Ge(100) slab with Cl surface coverage of 9.4 atoms per square nanometre, built from the bare p(2×2) surface with buckled dimers, reaction 1/2 Cl2(g) → Cl(surface), 1.28 nm² cell by rev-vdW-DF2//r²SCAN+rVV10 (remark: r2SCAN+rVV10 missed its lab check on metals; a rebuilt layer, which a real surface needn't reach) → average ΔE of reaction over the coverage range from zero to the present coverage -1.69 eV, avg. reaction energy, initial coverage 7.8 nm⁻², final coverage as stated -1.34 eV
Si(100) slab with N surface coverage of 6.8 atoms per square nanometre, built from the bare p(2×2) surface with buckled dimers, reaction 1/2 N2(g) → N(surface), 1.18 nm² cell by RPBE//r²SCAN+rVV10 (remark: r2SCAN+rVV10 missed its lab check on metals; a rebuilt layer, which a real surface needn't reach) → average ΔE of reaction over the coverage range from zero to the present coverage -0.83 eV, avg. reaction energy, initial coverage 3.4 nm⁻², final coverage as stated -0.82 eV
clean ZrN(100) surface after uptake of 28.6 O atoms/nm², reaction 1/2 O2(g) → O(surface), 0.84 nm² cell by RPBE//r²SCAN+rVV10 (remark: not checked against measurements; a rebuilt layer, which a real surface needn't reach; its electronic state is in doubt; the slab may be too thin) → average ΔE of reaction over the coverage range from zero to the present coverage -2.83 eV, avg. reaction energy, initial coverage 19.1 nm⁻², final coverage as stated -2.42 eV